| Compound | System | Theory | Remark | net growth per cycle (GPC) of Rh at 100 °C [atoms/nm²] |
|---|---|---|---|---|
| deposition of rhodium on Rh(111) by thermal ALD cycles of Rh(CF3COCHCOCF3)(CO)2/CH3CH(CH3)OH | doses: 10 Pa for 2 s then 100 Pa for 10 s, with 5 s purges, hfac: hexafluoroacetylacetonate | a mean-field microkinetic model on optB88-vdW//rev-vdW-DF2 (worse than guessing on published processes) | this model missed its lab check; the model has no sink for the precursor's carbon, so any that stays limits growth; no growth of Rh, with solid C favoured; that may be false, as this functional puts deposition too far uphill; not yet steady | 0.0058 |